Compound  Space group  System  Functional  Remark  Result
cubic W (tungsten)  Pm$\bar{3}$n  vacancy-assisted iron migration, W-site substitutional–vacancy pair, vacancy also on the W site  r2SCAN meta-GGA  -  Bader atomic charge of iron in the transition-state configuration 0.01 e; local magnetic moment on Fe in the transition state 2.46 μB; V$_{rel}$ (saddle point) -9.9 Å³; nearest iron-tungsten distance at the transition state 2.47 angstrom
cubic indium(III) phosphide  F$\bar{4}$3m  vacancy-sulfur pair (v$_\text{P}$–S$_\text{P}$), charge +1, spin 1/2, about C1 symmetry, nucleus: In with 4 P at 2.55 to 2.56 Å, 4.23 Å from the atom with the most spin  r²SCAN on HSE06 geometries  this charge is never the stable one; the isotropic part lacks core polarization; in a test radical the isotropic part was over 25% off the all-electron value  A$_{iso}$(¹¹⁵In) 120 MHz; ¹¹⁵In anisotropic HF coupling A$_{aniso}$ (A∥ = A$_{iso}$ + 2A_aniso) 7.22 MHz
amorphous In-Ga-Zn-O (In:Ga:Zn = 3:2:1)  -  O atom (bonded to 2 In, 1 Ga and 1 Zn at 1.97 to 2.19 Å), no defects, quench #6  HSE06 on r²SCAN geometries  such values missed their lab check; a learned potential made the glass  NQCC C_Q for ¹⁷O 1.84 MHz
monoclinic hafnia  P2$_1$/c  titanium-barium pair (Ti$_\text{Hf}$–Ba$_\text{Hf}$), spin-1/2 center with charge -3 and roughly C1 symmetry  HSE06 hybrid DFT  -  combined contribution of all barium atoms to the net spin magnetisation 0.00 electrons; combined contribution of all hafnium atoms to the net spin magnetisation 0.01 electrons; combined contribution of all oxygen atoms to the net spin magnetisation 0.08 electrons; combined contribution of all titanium atoms to the net spin magnetisation 0.91 electrons
zinc blende AlN with Ga on 16.7% of the cation sites and Lu on 16.7% of the cation sites  -  stress-free, one quasi-random Al32Ga8Lu8N48 cell  HSE06 on r²SCAN+rVV10 geometries  not checked against measurements  valence band top measured from that of the wurtzite phase, using anion alignment -0.12 eV; CBM offset from the wurtzite phase with alignment at the anions -0.32 eV
amorphous In-Ga oxide (In:Ga = 2:1)  -  O atom (of a hydroxyl; neighbours In at 2.15 Å (which has 6 O), In at 2.16 Å (6 O); H at 0.969 Å; 0.97 Å from the defect) at interstitial H (charge +1; as a hydroxyl; nearest metals In at 2.5 Å, In at 2.6 Å, In at 2.8 Å, Ga at 2.9 Å and In at 3.0 Å)  LAK on r²SCAN geometries  such values missed their lab check; a learned potential made the glass; includes a lasting rearrangement of the glass  NQCC C_Q for ¹⁷O -7.12 MHz; quadrupolar asymmetry parameter η$_Q$ 0.43
second transition state in the aqueous acid hydrolysis of the Si-O bond of SiF$_3$-OSiH$_3$ (a cluster model of SiO$_2$) by H$_3$O⁺  -  1 further explicit water, etchant at 1 mol/L, associative path; at this point: 2 H transfers  B3LYP-D4/C-PCM  -  interatomic distance r(Si-O) for the bond to the departing group 1.781 angstrom; imaginary frequency magnitude 62 cm^-1
bare cubic TaN(100), distorted  -  reaction Hf(NMe2)3* → Hf(NMe2)2* + NMe2* (further dissociation; following Hf(NMe2)4 → Hf(NMe2)3* + NMe2*; the grafted Hf is bonded to one N of the surface), surface cell area 1.54 nm²  RPBE//r²SCAN+rVV10  not checked against measurements; its electronic state is in doubt; the ideal slab's distortion is peculiar to this cell  reaction energy, E(products) − E(reactants) 0.78 eV; energy of reaction to the product, lowest-energy site found 0.31 eV
dissociation of adsorbed HfNF$_3$ into adsorbed HfNF$_2$ and F on the Hf/N-terminated HfN(100) surface  -  -  optB88-vdW//rev-vdW-DF2  the same calculation in rev-vdW-DF2 missed its lab check  transition-state energy relative to the adsorbed reactant 1.24 eV
amorphous In-Ga-Zn-O (In:Ga:Zn = 5:1:6)  -  In atom (bonded to 5 O; to 4 O without the defect; 2.86 Å from the defect) at an O vacancy holding two H (charge 0; as one H on metal and a hydroxyl; the missing O was bonded to 2 In and 1 Ga; nearest metals Ga at 1.9 Å, In at 2.3 Å, In at 2.5 Å, Zn at 3.2 Å and Zn at 3.8 Å)  r2SCAN meta-GGA  such values missed their lab check, which had only other elements; a learned potential made the glass; it may ionize in a larger cell  ¹¹⁵In NMR quadrupolar coupling parameter C_Q 157 MHz; quadrupolar asymmetry parameter η$_Q$ 0.67
HfO$_2$ on (001)-oriented Ge  -  O atom (bonded to 1 Ge at 1.73 Å and 1 Hf at 2.00 Å with an angle of 171°; 3.7 Å from the defect's centre; 0.8 Å into the amorphous HfO2 from the interface) at a Ge dangling bond (backed by three Ge) (charge -1; 0.2 Å into the Ge from the interface) in a stack  PBEsol ΔSCF on HSE06 geometries  atoms' shifts narrowly missed their lab check; one small model of the interface  ΔBE(O 1s) vs. the interior mean of defect-free amorphous HfO$_2$ -0.47 eV; O 1s initial-state shift with respect to the average binding energy in the interior of the amorphous HfO$_2$ without the defect -0.03 eV; core-hole screening part of the oxygen 1s XPS peak shift from the mean position inside the defect-free amorphous HfO$_2$ layer -0.44 eV
the aqueous cleavage of the Si-O bond of Si(OSiH3)F2-OSiH3 (a cluster model of SiO2) by OH⁻  -  no further explicit waters, etchant at 1 mol/L, associative path  r²SCAN-D4/SMD//B3LYP-D4  this method missed its lab check; the change with temperature is unreliable; with so few waters the barrier may be far off  log10(k$_{Eyring}$/s⁻¹) per bond at 80 °C with 1 mol/L etchant 2.9
Si self-diffusion along the Σ7 (321)[-111] symmetric tilt grain boundary in diamond-cubic Si  -  defect charge 0  DFT (PBEsol)  not checked against measurements  energy of formation of a Si vacancy 0.79 eV; self-interstitial formation energy in Si 1.40 eV
the aqueous cleavage of the Hf-N bond of Hf(OH)3-NH2 (a cluster model of the oxidised surface of a nitride of Hf) by acid hydrolysis with H3O⁺  -  3 further explicit waters, etchant at 1 mol/L, hydrolysis  ωB97M-V/SMD//B3LYP-D4  this method missed its lab check; includes the metal's uptake of water; the metal may hold too few waters  Gibbs free energy of the reactant complex relative to the separated reactants at 25 °C -137.0 kJ mol⁻¹; transition-state Gibbs energy with respect to the separated reactants (Hf–N scission, 25 °C) -94.1 kJ mol⁻¹; Gibbs free energy change from the separated reactants to the product complex at 25 °C -149.6 kJ mol⁻¹
HF/H$_3$PO$_4$-induced Si–O scission in Si(OH)F$_2$-OSiH$_3$ (a cluster mimicking SiO$_2$) in aqueous medium  -  1 M pre-complexed etchant, +3 explicit H2O, associative route  r²SCAN-D4/SMD//B3LYP-D4  this method missed its lab check  activation free energy at 25 °C (largest rise from the reactants or any earlier minimum) 32.2 kJ mol⁻¹; log10 of the pseudo-first-order Eyring rate constant per bond in s⁻¹ at 25 °C and 1 mol/L preassociated etchant 7.2
bare wurtzite ZnO(10-10)  -  surface Zn atom (bonded to 3 O, and to F of the adsorbate; level with the adsorbate-free surface's top heavy atom; Zn-O 1.93 to 2.08 Å, Zn-adsorbate F 1.94 Å) beside reacted HF (split into F (on Zn) and H (on O)), coverage 0.75 per nm²  r²SCAN ΔSCF on r²SCAN+rVV10 geometries  its lab check passed, but had no case like this; its calibration, in a metal, may not carry over; other products may be lower  Zn 2p3/2 binding energy (referenced to the vacuum level of the adsorbate-free surface, calibrated to one measured line) 1026.89 eV
amorphous TiO2  -  reaction Ti-O + HCl → Ti-Cl + H-O of one molecule with one Ti-O bond, at one 2.08 Å bond picked for a low transition state and for a low product, with the attacked Ti bonded to 5 O, and the leaving O to 2 Ti at an angle of 143° to the bond, in the product  r²SCAN+rVV10  a learned potential made the glass; other bonds change too; the molecule falls apart with no barrier; the attacked bond doesn't fully break  d(Ti–O) between the attacked and leaving atoms 2.28 angstrom; Ti–Cl_mol distance at the attacked Ti 2.60 angstrom; distance between the Cl of the molecule and the transferred H 3.11 angstrom; distance d(O–H) between the leaving and transferred atoms 0.98 angstrom
the reaction AlCl2* + CuCl* → AlCl3* + Cu* on Al/Cu-terminated η2-CuAl(001) (axes b < c < a)  -  -  rev-vdW-DF2  this method missed its lab check; the saddle is only one stage's, and another may be higher; DFT didn't follow the whole path  activation energy E$_a$ (reference: reactants adsorbed separately) 0.26 eV
amorphous W$_{50}$Si$_{20}$N$_{30}$ with one added Sn atom  -  geometry-optimized from the largest cavities, site average  PBEsol on r²SCAN geometries  not checked against measurements; a learned potential made the glass  insertion energy relative to bulk Sn 1.36 eV
hydrogen-passivated Si$_{0.5}$Ge$_{0.5}$(100)-2×1 surface with a single H bonded to every dimer atom  -  etch step (*Ge)2(*SiH)Ge• + CF3I(g) → (*Ge)2(*SiH)GeI + CF3(g) (the dangling bond taking I from CF3I), 1.22 nm² supercell  rev-vdW-DF2//r²SCAN+rVV10  not checked against measurements; one random arrangement of the alloy  E$_{ads}$ of the reactant (negative if bound) -0.33 eV; overall reaction energy (isolated reactants to isolated products) -0.27 eV; ΔE (separated reactants → adsorbed products) -0.42 eV; energy required to desorb the volatile reaction product 0.15 eV
Al$_2$O$_3$ on (001)-oriented Si  -  Si dangling bond (backed by two Si and one O) with added F (charge 0; 0.2 Å into the Si from the interface; nearest its centre are F at 0.8 Å, Si at 0.8 Å and O at 2.0 Å) in a stack  PBEsol on HSE06 geometries  atoms' shifts narrowly missed their lab check; one small model of the interface  initial-state Si 2p BE with the defect minus that without it, for one atom 0.8 Å from the defect center 0.77 eV; initial-state O 1s BE with the defect minus that without it, for one atom 2.0 Å from the defect center 0.19 eV; initial-state Si 2p BE with the defect minus that without it, for one atom 2.6 Å from the defect center -0.03 eV; initial-state Si 2p BE with the defect minus that without it, for one atom 2.7 Å from the defect center 0.03 eV; initial-state O 1s BE with the defect minus that without it, for one atom 3.0 Å from the defect center 0.04 eV; initial-state O 1s BE with the defect minus that without it, for one atom 3.2 Å from the defect center 0.02 eV
Cl-adsorbed GaAs(110) (θ = 3.0 Cl/nm², initially adsorbate-free surface)  -  removal of one surface atom as GaCl(g), surface unit cell of 1.35 nm²  r²SCAN+rVV10  not checked against measurements; a rebuilt layer, which a real surface needn't reach; an upper bound  energy of removal at the most favourable site found, using surface ligands where any are needed 2.74 eV
N$_2$H$_4$* → 2 NH$_2$* on I-precovered Mo(321) (6.3 I/nm²)  -  1.11 nm² surface supercell  harmonic transition-state theory on r²SCAN+rVV10//rev-vdW-DF2  the same calculation in rev-vdW-DF2 missed its lab check on clean surfaces' barriers; the barrier may be too high, as the path starts above the reactants' lowest state  log10 of the forward rate constant in s⁻¹ at 200 °C 5.6; log10 of the forward rate constant in s⁻¹ at 300 °C 7.0; log10 of the forward rate constant in s⁻¹ at 400 °C 7.9; common logarithm of the rate constant of the back reaction in s⁻¹ per site, at 300 °C and unit coverages -19.9
a (100) superlattice of rutile TiO2 and HfO2  -  7 and 1 cation planes in turn, stress-free, space group P2/m, the ideal rutile cell's axes, single domain at 0 K and fixed strain  DFT-LDA  the same calculation in r2SCAN+rVV10 missed its lab check; the rutile cell can't hold a distortion that may lower it; functionals disagree on whether it's polar; undoped rutile TiO2 comes out much too soft  k value normal to the layers between fields of ±1 MV/cm 119; ΔP$_⊥$ at an out-of-plane field of 1 MV/cm 10.44 μC cm⁻²; energy storage density at 1 MV/cm perpendicular to the layers 5.13 J/cm³
dissociation of adsorbed SiI$_3$OCH$_3$ into adsorbed SiI$_2$OCH$_3$ and adsorbed I on the Si-terminated (021) surface of ZrSi$_2$ (c < a < b setting)  -  -  harmonic transition-state theory on rev-vdW-DF2  this method missed its lab check on barriers  log10 of the forward rate constant in s⁻¹ at 200 °C 12.8; log10 of the forward rate constant in s⁻¹ at 300 °C 12.8; log10 of the forward rate constant in s⁻¹ at 400 °C 12.8; common logarithm of the rate constant of the back reaction in s⁻¹ per site, at 300 °C and unit coverages -4.4; log10 of the fraction of gas-phase collisions with the surface that lead to reaction at 300 °C 0.0
gas-phase silylation Ni(Me-amd)2 + SiH4 → Ni(Me-amd)(SiH3) + HMe-amd  -  HMe-amd: N,N'-dimethylacetamidine, Me-amd: N,N'-dimethylacetamidinate  ωB97M-V//ωB97X-D3(BJ)  not checked against measurements; the saddle lies below the separated products; part of the path wasn't followed, so the barrier may be higher  enthalpic barrier at 298 K from infinitely separated reactants along the singlet reaction path 76.2 kJ mol⁻¹
Ga in place of one Ni atom 3.4 Å below the ferromagnetic Ni(100) surface  -  -  BEEF-vdW on rescaled rev-vdW-DF2 geometries  the same calculation in rev-vdW-DF2 missed its lab check on pure metals  substitutional formation energy E$_f$ (μ_Ga from gaseous GaH$_3$ minus 3/2 H$_2$, μ_Ni from ferromagnetic solid Ni) -2.32 eV; energy change on moving the impurity to this site from an equivalent site 5.2 Å below the surface 0.03 eV
the product complex of the gas-phase ligand exchange Co(CH2CHCH2)(CO)3 + SiCl4 → CoCl(CO)3 + SiCl3CH2CHCH2  -  singlet  ωB97M-V//ωB97X-D3(BJ) (ωB97X-V for some structures)  not checked against measurements  relative enthalpy ΔH at 298 K (isolated reactants taken as zero) -6.3 kJ mol⁻¹
amorphous In-Ga-Zn-O (In:Ga:Zn = 1:4:1)  -  O atom (bonded to 1 In, 1 Ga and 1 Zn; to 1 In, 2 Ga and 1 Zn without the defect; 3.73 Å from the defect) at an O vacancy holding two H (charge 0; as two H on metals; the missing O was bonded to 2 Ga and 1 Zn; nearest metals Ga at 1.8 Å, Ga at 2.4 Å, Zn at 2.6 Å, Ga at 3.0 Å and Ga at 3.6 Å)  LAK on r²SCAN geometries  such values missed their lab check; a learned potential made the glass; includes a lasting rearrangement of the glass  NQCC C_Q for ¹⁷O 3.46 MHz
monoclinic gallium(III) oxide  -  vacancy-sulfur pair (v$_\text{Ga}$–S$_\text{O}$), charge 0, spin 1/2, on the Ga site with 4 O at a mean 1.84 Å and the O site with 3 Ga at a mean 1.87 Å, about C1 symmetry, nucleus: Ga with 6 O at 1.93 to 2.05 Å, 3.08 Å from the atom with the most spin  r²SCAN on HSE06 geometries  a lower, rearranged state exists; the isotropic part lacks core polarization; in a test radical the isotropic part was over 25% off the all-electron value  ⁶⁹Ga isotropic hyperfine coupling 43.2 MHz; axial hyperfine coupling constant b of ⁶⁹Ga (with A∥ = a + 2b) 2.30 MHz
fluorine solute at the Σ11[1$\bar{1}$0](113) symmetrical tilt grain boundary in face-centered cubic gold  -  A = 0.71 nm² per solute  DFT (PBEsol)  only its sign in r2SCAN was checked against measurements  Rice-Wang ΔW$_{sep}$ per solute, no solute migration to a better surface site after cleavage (< 0 embrittling) -0.88 eV
the reaction RuF5* → RuF4* + F* on Al-terminated RuAl(100) precovered with 22.3 Ru per nm²  -  1.07 nm² cell  harmonic transition-state theory on RPBE//rev-vdW-DF2  the layer has a lower arrangement that the search missed; counts from the reactant's rearranged layer; the layer is metastable; may be too fast, as any rise to the separated fragments isn't counted; further bonds break past the saddle  log10 of the fraction of gas-phase collisions with the surface that lead to reaction at 300 °C 0.0